HAlSO, sheet
functional: HSE06@PBE
E_vac − E_VBM: 6.37 eV

orthorhombic MgSiN₂
functional: PET-OMAD-S (machine-learned potential)
ΔE_f: -1.31 eV per atom

trigonal GaAl₂As₂P [P3m1], neutral As-on-Al antisite (next to 3 As and 1 P), 24-atom supercell
functional: HSE06
theoretical largest energy gap near the Fermi level: 0.225 eV
theoretical HOMO-LUMO energy gap ΔE_HL: 0.225 eV

orthorhombic ordered ThSi₀.₅Ge₀.₅ [Pmc2₁]
functional: PBEsol
cell volume per atom: 24.2 Å3/atom

Cs2Ni3Se4 [Fmmm]
functional: PBE
theoretical smallest valence-to-conduction band gap at the same k-point: 0.767 eV

trigonal Ti₃CN₂ [P-3m1], Cl substituting for N, substitution level 1/8
functional: PBE
D(E) averaged from about 0.4 eV below to about 0.4 eV above E_F: 0.387 states/eV per atom

sudburyite (PdSb) [P6₃/mmc]
functional: AM05
D(E) averaged from about 0.2 eV below to about 0.2 eV above E_F: 0.426 states/eV per atom
Fermi velocity averaged over the Fermi surface: 8.265 10⁵ m/s

triclinic Li₉Al₄ [P-1], (1 1 0)-oriented surface, thickness t = 4.3 Å
functional: PBE
D(E) averaged from about 0.2 eV below to about 0.2 eV above E_F: 0.436 states/eV per atom

monoclinic MnVInB₂ [C2/m]
functional: revTPSS
magnetization M: 0.16 Bohr magnetons per atom

Ni3Sn-type ZrNi₃, neutral Zr vacancy defect, 24-atom supercell
functional: r2SCAN
mean outward NN displacement Δr around the defect: -0.074 Å
maximum atomic displacement in the host lattice: 0.081 Å

tetragonal LaPdGa₃ [I-4m2]
functional: PBE
theoretical band-gap energy: 0.00 eV

orthorhombic GeAsSe [Pnna], 2D sheet, N = 3 layers
functional: PET-OMAD-S+D3(BJ) (machine-learned potential)
cleaving energy: 0.59 J/m^2

triclinic Sb₆S₂Se₃Te₄ [P1], As substituting for Te (site 4 of 4), substitution level 1/8
functional: r2SCAN
theoretical HOMO-LUMO energy gap ΔE_HL: 0.000 eV

trigonal PtMoSe₃Te [P3m1], I substituting for Te, substitution level 1/4
functional: PET-MAD-S 1.6 (machine-learned potential)
remark: doubtful: it includes the strain energy of another functional's geometry
energy of substitution: 0.87 eV

Pb6S5Se [P2/m]
functional: HSE06@PBE
theoretical largest energy gap near the Fermi level: 0.740 eV
theoretical HOMO-LUMO energy gap ΔE_HL: 0.740 eV

niccolite (NiAs), (11-20)-oriented surface, thickness t = 9.1 Å
functional: revPBE+SOC
workfunction: 4.74 eV

trigonal Al₃As₂Sb [P3m1], neutral Al vacancy defect (site 3 of 6), 48-atom supercell
functional: PBEsol
remark: doubtful
total magnetization of the cell: 0.281 Bohr magnetons
largest atomic spin magnetic moment: 0.013 Bohr magnetons

orthorhombic ordered Sn₀.₅Si₀.₂₅Ge₀.₂₅O₂ [Pmmm]
functional: rigid-ion Morse (force field)
incompressibility: 251 GPa

monoclinic MgCd₂SeTe₂ [Cm], (0 1 0)-oriented surface, thickness t = 6.7 Å
functional: PBEsol
surface energy γ: 0.34 J/m^2

InGaAlAs3 [P3m1], (11-20) surface, 8.2 Å film
functional: PBE+D3(BJ)
conduction band minimum below the vacuum level: 3.92 eV

tetragonal ordered AlP₀.₅As₀.₅ [P-4m2], Ti substituting for Al (next to 4 P), substitution level 1/16
functional: HSE06
remark: doubtful
theoretical largest energy gap near the Fermi level: 1.622 eV

rhombohedral TaNbCN [R3m], neutral Ta-on-Nb antisite, 28-atom supercell
functional: PBEsol
mean outward NN displacement Δr around the defect: -0.021 Å
maximum atomic displacement in the host lattice: 0.025 Å

Al₅InTeSe₃S₂, 2D sheet
functional: SevenNet-0 (machine-learned potential)
average in-plane Young's modulus of the sheet: 51.40 N/m

tetragonal PbWO₄, (0 0 1)-oriented surface, thickness t = 11.9 Å
functional: SevenNet-0 (machine-learned potential)
surface energy γ: 0.22 J/m^2

tetragonal ordered Hf₀.₅Ti₀.₅O₂ [P-42₁m], neutral H at an interstitial site, 24-atom supercell
functional: PBE
remark: doubtful
total magnetization of the cell: 1.001 Bohr magnetons
largest atomic spin magnetic moment: 0.312 Bohr magnetons

rhombohedral TiNbCN [R3m], (11-20)-oriented surface, thickness t = 6.1 Å
functional: r2SCAN
workfunction: 3.68 eV

BeCdHgSe3 [P3m1], (11-20) surface, 8.1 Å film
functional: PET-MAD-S 1.6 (machine-learned potential)
surface energy γ: 0.17 J/m^2

L10 AuAg [P4/mmm]
functional: PBE
D(E) averaged from about 0.2 eV below to about 0.2 eV above E_F: 0.296 states/eV per atom
Fermi velocity averaged over the Fermi surface: 12.19 10⁵ m/s

tetragonal HfO₂, (1 0 0)-oriented surface, thickness t = 7.2 Å
functional: PBE
surface energy γ: 0.97 J/m^2

hexagonal Li₃Bi [P6₃/mmc], (0001)-oriented surface, thickness t = 4.2 Å
functional: PBEsol
mean nearest-neighbor separation: 2.670 Å
film thickness (nucleus to nucleus): 2.590 Å
minimum atomic pair distance r_min: 2.590 Å

trigonal ordered Cd₀.₅Hg₀.₅Se₀.₂₅Te₀.₇₅ [P3m1], (11-20)-oriented surface, thickness t = 6.8 Å
functional: AM05
remark: doubtful: it includes the strain energy of another functional's geometry
surface energy γ: 0.17 J/m^2

rhombohedral ordered AlAs₀.₇₅Sb₀.₂₅ [R3m], (11-20)-oriented surface, thickness t = 10.4 Å
functional: PBE
conduction band minimum below the vacuum level: 4.45 eV